Calculated properties

Ca2BiBr (R-3m), H interstitial (H(i)) by r²SCAN+rVV10, against HSE06's band edges → depth of the donor charge transition level from the CBM 0.99 eV, E_A − E_V 0.09 eV, ionisation energy of the defect's deepest level with respect to the closer band edge 0.09 eV